Simulation summary

reaction Ni(CH2CHCH)(Cp)* → Ni(Cp)* + CH2CHCH* on Al-terminated NiAl(100)
functional: RPBE//rev-vdW-DF2
remark: this method puts whole depositions too far uphill
Δ_rE for separately adsorbed species: -1.28 eV

amorphous In-Ga oxide (In:Ga = 1:2), O atom (bonded to 2 In and 1 Ga; 2.99 Å from the defect) at interstitial H (charge +1; as a hydroxyl; nearest metals Ga at 2.5 Å, Ga at 2.6 Å, Ga at 2.8 Å, Ga at 2.9 Å and In at 3.1 Å)
functional: HSE06 on r2SCAN geometries
remark: such values missed their lab check; a learned potential made the glass; includes a lasting rearrangement of the glass
C_Q(¹⁷O): 5.62 MHz

fluorinated α-Al2O3(0001), with 15.3 F per nm², ligand transfer F* + TiCl4 → Cl* + TiFCl3, which hands Cl to a top Al atom (originally bonded to 3 O and 3 F; already with 1 Cl in place of as many F), 1.37 nm² cell
functional: RPBE//r2SCAN+rVV10
remark: not checked against measurements; a surface atom is also pulled from its site; the product has a lower form
energy of reaction between the separated reactants and the separated products: 1.00 eV
energy of the desorbed gaseous product relative to its adsorbed state: -0.58 eV

amorphous ternary oxide containing gallium and zinc in a mole ratio of 1 to 1, 12 non-hydroxyl O atoms (those within 4 Å of the defect) at interstitial H (charge +1; as a hydroxyl; nearest metals Zn at 2.5 Å, Ga at 2.5 Å, Ga at 2.5 Å, Ga at 2.6 Å and Zn at 2.8 Å)
functional: DFT (r2SCAN)
remark: not checked against measurements; a learned potential made the glass; includes a lasting rearrangement of the glass; without the cell's charged background, about 0.2 eV higher per unit of positive charge
initial-state contribution to the mean oxygen 1s binding-energy shift from the same atoms in the absence of the defect: -0.04 eV

dimer-reconstructed Si(100)-(2×1) surface with each dimer atom capped by one F, etch step (*Si)2(*SiF)SiF + F(g) → (*Si)(*SiF)SiF2 + *Si• (F• breaking the Si-Si back bond), 1.18 nm² cell
functional: r2SCAN+rVV10
remark: not checked against measurements; the path was followed in a higher electronic state
product energy with respect to the separated reactants: -3.74 eV

(101) surface of α-cristobalite SiO₂ with a single-silanol density of 4.9 nm⁻², Ta atom (in C8H24N4O3Ta; bonded to 4 N and O, and to O of the surface) of the adsorbed product of the step O-Ta(NMe2)4* + O3 → O-Ta(NMe2)3(NMeCH2-OOOH)* (earlier: Ta(NMe2)5 binds at O-H and loses NMe2 as HNMe2), coverage 0.61 per nm²
functional: r2SCAN ΔSCF on r2SCAN+rVV10 geometries
remark: not checked against measurements; the product may have lower forms; less sure for a transition metal in a compound
Ta 4f7/2 BE shift referenced to Ta bonded to 5 N in the free pentakis(dimethylamino)tantalum molecule: 1.23 eV
initial-state part of the Ta 4f7/2 shift (relative to Ta bonded to 5 N in gaseous Ta(NMe2)5): 1.73 eV
final-state (screening) part of the Ta 4f7/2 shift (relative to Ta bonded to 5 N in gaseous Ta(NMe2)5): -0.50 eV

Mn single adatom on one-layer WSe₂, 1.5% biaxial stretch
functional: HSE06+D3(BJ)//r2SCAN+rVV10
remark: the same calculation in r2SCAN+rVV10 missed its lab check on metal adatoms
adsorption energy relative to the free atom (negative = bound): -0.471 eV

diamond-cubic Ge (Fd-3m) with 3.12% of its atoms replaced by Zn (1.4×10²¹ cm⁻³), periodic array of neutral dopants, at the undoped r2SCAN lattice, no spin-orbit coupling, conduction band edge taken at L
functional: TASK on r2SCAN geometries
remark: not checked against measurements
energy of the Γ valley above the CBM (undoped): -0.077 eV
change from undoped to doped in the band-edge-referenced energy of the conduction valley at k = 0: 0.045 eV
Δ-valley energy at 0.81 Γ–X relative to the CBM (undoped): 0.439 eV
change with doping in the height above the conduction band edge of the valley lying 0.81 of the way from Γ to X: -0.038 eV